DFT results

With r2SCAN meta-GGA, we obtain for AgZn<sub>2</sub>GaO<sub>4</sub> [No. 121] a formation energy per atom of -1.44 eV/atom.

With r2SCAN+rVV10, we obtain for PaF<sub>5</sub> [No. 63] a formation energy per atom of -3.95 eV/atom.

Calculations on PbLa<sub>3</sub>Mo<sub>6</sub>O<sub>24</sub> [No. 1] with r2SCANh yield a formation energy per atom of -2.47 eV/atom.

Calculations on Li<sub>2</sub>MgHfO<sub>4</sub> [No. 13] with r2SCAN meta-GGA yield a formation energy per atom of -2.96 eV/atom.

With HSE06 hybrid DFT, we obtain for (NH4)6Tl3Mg8RuF27 [P1] a formation energy per atom of -1.98 eV/atom.

With r2SCAN+rVV10, we obtain for TlNb8P4Se8 [P-6m2] a formation energy per atom of -1.01 eV/atom.

Experiment gives RhF3 (R-3c) a formation enthalpy of -143.6 kcal/mol (298 K). With r2SCAN meta-GGA, we obtain for RhF<sub>3</sub> [No. 167] a formation energy per atom of -1.81 eV/atom.

Calculations on La<sub>3</sub>RhO<sub>7</sub> [No. 63] with r2SCAN meta-GGA yield a formation energy per atom of -2.82 eV/atom.

Calculations on TlRh<sub>2</sub>O<sub>4</sub> [No. 166] with r2SCAN meta-GGA yield a formation energy per atom of -0.89 eV/atom.

Calculations on TaCo [C2] with r2SCAN meta-GGA yield a formation energy per atom of -0.09 eV/atom.

With r2SCAN+rVV10, we obtain for HfW<sub>4</sub>Te<sub>8</sub> [No. 216] a formation energy per atom of -0.03 eV/atom.

Calculations on Nb2PtTe6 [C2/m] with r2SCAN+D4 yield a formation energy per atom of -0.48 eV/atom.

With r2SCAN meta-GGA, we obtain for HfSb<sub>2</sub> [No. 12] a formation energy per atom of -0.33 eV/atom.

With r2SCAN+rVV10, we obtain for Sc<sub>2</sub>CuSi [No. 38] a formation energy per atom of -0.58 eV/atom.

Calculations on Ba<sub>16</sub>CuHf<sub>3</sub>O<sub>24</sub> [No. 2] with r2SCAN0 yield a formation energy per atom of -2.88 eV/atom.

Calculations on MnAs2 [Pnnm] with r2SCAN meta-GGA yield a formation energy per atom of -0.28 eV/atom.

Calculations on Au<sub>3</sub>Ti<sub>7</sub>N<sub>5</sub> [No. 156] with r2SCAN meta-GGA yield a formation energy per atom of -1.44 eV/atom.

With HSE06 hybrid DFT, we obtain for Ti2GeO6 [I41/amd] a formation energy per atom of -2.67 eV/atom.

Calculations on NaSr(BF<sub>4</sub>)(SO<sub>4</sub>) [No. 59] with HSE06 hybrid DFT yield a formation energy per atom of -2.67 eV/atom.

With r2SCAN+rVV10, we obtain for BiMgSbO<sub>6</sub> [No. 150] a formation energy per atom of -1.71 eV/atom.

With r2SCAN+rVV10, we obtain for TiSi<sub>6</sub>(BH<sub>4</sub>)<sub>4</sub>F<sub>24</sub> [No. 23] a formation energy per atom of -2.05 eV/atom.

With r2SCAN meta-GGA, we obtain for ZrTi2C3 [P-3m1] a formation energy per atom of -0.93 eV/atom.

With r2SCAN meta-GGA, we obtain for LiAu<sub>14</sub>Zn<sub>10</sub>In<sub>3</sub> [No. 194] a formation energy per atom of -0.26 eV/atom.

Calculations on Sc<sub>8</sub>N<sub>7</sub> [No. 225] with r2SCAN meta-GGA yield a formation energy per atom of -2.04 eV/atom.